Computed values

| Crystal | System | Method | Remark | Result |
|---|---|---|---|---|
| HI_ad → H_ad + I_ad on MoSi2(112) (tetragonal, Si termination, preadsorbed O at 14.5 nm⁻²) | cell cross-section 1.24 nm^2 | optB88-vdW//rev-vdW-DF2 | not checked against measurements; the surface itself rearranges; the layer has a lower arrangement that the search missed; may include a further rebuilding of the surface; the products may have a lower form, or attract | ΔEr (each adsorbed species calculated separately) -1.66 eV |
| NiAs-type CuSn | r2SCAN-optimized geometry | PBEsol | - | average Fermi velocity 12.3 ×10⁵ m/s |
| gaseous RuH2(CO)⁻ | doublet, anion of: carbonyldihydridoruthenium | ωB97X-D3(BJ) | - | vibrational zero-point energy 0.510 eV; min. harmonic vib. freq. 213 cm⁻¹; harmonic wavenumber of the highest-frequency mode 2060 cm⁻¹ |
| the reaction RuCp2* + O* → Ru(Cp)* + cyclo[CH(O)CHCHCHCH]* on Ru(0001) | - | r²SCAN+rVV10//rev-vdW-DF2 | the same calculation in rev-vdW-DF2 missed its lab check; the path may rise further; only an estimate, as no saddle converged | barrier height from the separately adsorbed reactants 1.38 eV |